With BLYP, we obtain for Ni4Au [C2/m] a net moment of 0.43 μB/atom.